DFT results

DFT-LDA gives rock salt GaN with Mg on 4.17% of the cation sites and Hf on 4.17% of the cation sites (stress-free, one quasi-random Ga44Mg2Hf2N48 cell) (remark: not checked against measurements) an a of 4.206 Å.
ωB97M-V/SMD//B3LYP-D4 with no outer waters predicts that the aqueous conversion of [MoOF3(OH)2]²⁻ (octahedral, doublet) to [MoO2F3]²⁻ (trigonal bipyramidal, doublet) (balanced by liquid water) (remark: not checked against measurements) has a standard free energy change ΔG° at 25 °C of 17.4 kJ mol⁻¹.
r2SCAN+rVV10 predicts that a 6-layer stack of H-MoTe2 in AbA BcB CaC AbA BcB CaC stacking (sites lettered from the bottom, anions in capitals) (remark: not checked against measurements) has an average electrostatic potential at the atoms of layer 5 relative to those of layer 4 (layers numbered from the bottom) of -53.4 mV, an interlayer charge transfer (electrons moving from layer 4 up to layer 5) of 1.58 ×10¹² cm⁻², an average electrostatic potential at the atoms of layer 6 relative to those of layer 5 (layers numbered from the bottom) of -57.2 mV and an interlayer charge transfer (electrons moving from layer 5 up to layer 6) of 1.64 ×10¹² cm⁻².
HSE06 hybrid DFT gives W on Hf's site next to interstitial O in HfZrO4 (Pc) (an ordered alloy, in its lowest form at each charge) (remark: not checked against measurements) a change in defect formation energy at -1.5% volumetric strain under hydrostatic deformation, charge state 0 of 101 meV, a change in defect formation energy at +1.5% volumetric strain under hydrostatic deformation, charge state 0 of -105 meV, a formation energy at -2% (001) biaxial strain relative to the unstrained crystal, q = 0 of 104 meV, a formation energy at +2% (001) biaxial strain relative to the unstrained crystal, q = 0 of -226 meV, a change in defect formation energy at -1% strain under uniaxial stress along [100], charge state 0 of 65 meV and a change in defect formation energy at +1% strain under uniaxial stress along [100], charge state 0 of -79 meV.
r2SCAN+rVV10 predicts that Cu/Pd(2 ML)/Mo(110) (single adatom, pseudomorphic film) (remark: not checked against measurements; the adatom is partly embedded, or the surface buckles under it; probably depends on the cell's size; the added element's arrangement is assumed) has a hopping barrier along the easiest diffusion direction of 0.488 eV and an energy barrier for the exchange mechanism with a surface atom of 0.815 eV.
rev-vdW-DF2 predicts that the reaction Al(CH3)3* → Al(CH3)2* + CH3* on Al-terminated RuAl(100) has a transition-state Al–C bond length for the bond being broken of 3.68 Å, a modulus of the imaginary harmonic frequency of the transition structure on a rigid slab of 222 cm^-1, a q_Bader(ads) at the TS of -0.44 e and a ZPE difference between transition state and initial state of -0.06 eV.
HSE06 on r2SCAN geometries gives a Zn atom (bonded to 4 O at 1.88 to 2.02 Å) in amorphous InGaZnO4 generated with a cooling rate of 3 K/ps (defect-free, quenched sample 4) (remark: such values missed their lab check; a learned potential made the glass) a ⁶⁷Zn quadrupolar coupling constant C_Q of -20.3 MHz.
HSE06 hybrid DFT predicts that single hydrogen atom at an oxygen vacancy site in amorphous In-Ga-Zn oxide, cation ratio In:Ga:Zn = 1:3:6 (remark: a learned potential made the glass; not checked against measurements; the RPA puts such levels lower in energy; some of its traps are shallow in r2SCAN, and may ionise in a larger cell) has a standard deviation over sites of the Fermi level at which charge states +1 and -1 have equal formation energy of 0.19 eV and a site-to-site standard deviation of the +1/-1 thermodynamic transition level, allowing any energy-lowering hop in each charge state of 0.16 eV.
PBEsol ΔSCF on HSE06 geometries predicts that a Hf atom (bonded to 6 O at 1.94 to 2.49 Å; 3.0 Å from the defect's centre; 0.6 Å into the amorphous HfO2 from the interface) at an O vacancy with added 2 H (charge +4; 2.1 Å into the amorphous In2O3 from the interface) in a stack of a-HfO2/a-In2O3 stack (remark: atoms' shifts narrowly missed their lab check; one small model of the interface; the passivant doesn't stay bonded at the defect; the frozen core made Hf's shifts 21% too large in test molecules) has a ΔEB(Hf 4f) relative to the same atom in the defect-free system of 0.87 eV, a Hf 4f chemical shift due to initial-state effects, relative to the same atom in the defect-free system of 0.87 eV and a contribution of final-state screening to the hafnium 4f XPS shift compared with the same atom without the defect of 0.00 eV.
RPBE//rev-vdW-DF2 predicts that CF3CCHC(CF3)O(ads) → CF3CCHC(CF2)O(ads) + F(ads) on Al-terminated θ-phase CuAl2(001) (remark: the surface itself rearranges) has a transition-state energy relative to the adsorbed reactant of 0.37 eV.
CCSD(T)//ωB97X-D3(BJ) predicts that the dissociative attachment process e + CF3Br → Br + CF3⁻ in the gas phase (remark: not checked against measurements) has a thermodynamic threshold (T = 0 K) of 1.19 eV.
binary-encounter-Bethe (BEB) theory on Hartree-Fock orbitals with an ωB97M-V threshold gives gaseous GaCl2I (name: dichloroiodogallium) (remark: not checked against measurements) a maximum of the total ionization cross section σ_ion(E) for electron collisions of 13.3 Å² and an electron kinetic energy at the ionisation cross-section peak (E_peak) of 66 eV.
r2SCAN meta-GGA predicts that InP (No. 216) (under a constant hydrostatic pressure of 4 GPa, in tension along [100], other stresses relaxed, stress and strain counted from the hydrostatic state) has a min. phonon freq. (20% tensile strain, small-supercell q-points, excl. Γ acoustic modes, imaginary if < 0) of 1.73 THz and a min. phonon freq. (25% tensile strain, small-supercell q-points, excl. Γ acoustic modes, imaginary if < 0) of 1.30 THz.
ωB97M-V//r2SCAN+rVV10 gives AlMe2Cl adsorbed on AlN(0001), with three F for every four top Al atoms (coverage 1.00 per nm², intact) (remark: not checked against measurements; the slab has an unscreened polarization field; counts from the monomer, though the vapour can be largely dimers; at best metastable, as a reacted form is lower in r2SCAN+rVV10; a bond of the surface opens) an adsorption energy E_ads (negative = exothermic) of -3.18 eV.
PBEsol on r2SCAN geometries predicts that vacancy-assisted Nb migration in Al3Sc (No. 221) (on Al's site, paired with a vacancy of Al) (remark: not checked against measurements; sensitive to the numerical settings; activation energies built on it missed their lab check) has a 3D migration barrier of 1.26 eV and a peak energy of the highest impurity–vacancy exchange step, measured from the most strongly bound impurity–vacancy pair of 1.26 eV.
PBE0-D3(BJ)//ωB97X-D3(BJ) gives the gas-phase dissociative ionization e⁻ + nBuSH → CH2CH2SH + C2H5⁺ + 2 e⁻ (parent molecule: 1-butanethiol) (remark: not checked against measurements) a thermodynamic threshold (T = 0 K) of 11.71 eV.
optB88-vdW//rev-vdW-DF2 predicts that the reaction Ni(Me-amd)2(g) + 2 SiH4(g) → NiSi2(s) + 2 CH3NC(CH3)NCH2(g) + 5 H2(g) (Me-amd: N,N'-dimethylacetamidinate) (remark: this method missed its lab check, putting depositions too far uphill) has a ΔEel for the reaction of 0.73 eV, a Gibbs reaction energy at 200 °C, all gases at 1 bar each of -2.03 eV, a Gibbs reaction energy at 300 °C, all gases at 1 bar each of -2.51 eV and a Gibbs reaction energy at 400 °C, all gases at 1 bar each of -3.01 eV.
transition-state theory on rev-vdW-DF2//r2SCAN+rVV10 predicts that the reaction O-H* + HfCl4 → O-HfCl3* + HCl at a full inhibitor layer of trimethoxy(propyl)silane (bound by Si(nPr)(OMe)3 + H* → SiC5H13O2* + CH4O; 2.5 per nm²), less one molecule per cell, on amorphous HfO2 with 6.7 OH per nm² (1.19 nm² cell, gas at 10 Pa) (remark: not checked against measurements; one patch of a glass that a learned potential made; with estimated vibrations) has an Arrhenius activation energy at 250 °C, relative to the adsorbed state of 0.73 eV, a log10(k/s⁻¹) from the adsorbed state at 250 °C of 6.0, a log10 of the rate constant of the reverse reaction in s⁻¹ at 250 °C of 7.4, an EA (Arrhenius) for volatile product desorption at 250 °C of 0.31 eV, a log10[k_des(product) (s⁻¹)] at 250 °C of 11.3 and a log10 of the reactive sticking coefficient at 250 °C of 0.0.
rev-vdW-DF2 gives CHCHCHC* → CHCHC* + CH* on Pt(111) a stretched C–C distance of the dissociating bond in the transition state of 2.03 Å, a modulus of the imaginary harmonic frequency of the transition structure on a rigid slab of 424 cm^-1, a q_Bader(ads) at the TS of -0.34 e and a ZPE difference between transition state and initial state of -0.09 eV.
RPBE//rev-vdW-DF2 predicts that AlH2Cl adsorbed on the Al/Ni-terminated NiAl(110) surface (remark: the same calculation in rev-vdW-DF2 missed its lab check on binding energies) has a ΔG_ads (harmonic approximation, 200 °C, 10 Pa) of -0.13 eV, a ΔG_ads (harmonic approximation, 300 °C, 10 Pa) of 0.12 eV and a ΔG_ads (harmonic approximation, 400 °C, 10 Pa) of 0.37 eV.
r2SCAN+rVV10//rev-vdW-DF2 gives the reaction MoO2Cl2* → MoO2Cl* + Cl* on Si-terminated Mo5Si3(110) (remark: this method puts whole depositions too far uphill) a surface reaction energy ΔE, each adsorbate in its own cell of -0.76 eV.
ωB97M-V/C-PCM//B3LYP-D4 with no outer waters gives the aqueous equilibrium [Au(H2O)4]³⁺ + C2H3O2⁻ ⇌ [Au(C2H4O2)(OH)(H2O)2]²⁺ + H2O (ligand, in any protonation state: acetate) (remark: the same calculation in ωB97M-V/SMD missed its lab check) a binding constant expressed as log10 K at 25 °C of 43.8.
r2SCAN with semicore states gives an In atom (bonded to 5 O at 2.06 to 2.19 Å) in amorphous In-Zn oxide (In:Zn = 1:2) (defect-free, quenched sample 2) (remark: such values missed their lab check, which had only other elements; a learned potential made the glass) an indium-115 quadrupolar coupling C_Q of 157 MHz.
optB88-vdW//rev-vdW-DF2 gives surface reaction Rh(CH3C(O)CHC(CH2)O)(CO)2* = Rh(CO)2* + CH3C(O)CHC(CH2)O* at Rh(111) (remark: the same calculation in rev-vdW-DF2 missed its lab check; DFT didn't follow the whole path) a transition-state energy relative to the adsorbed reactant of 1.01 eV.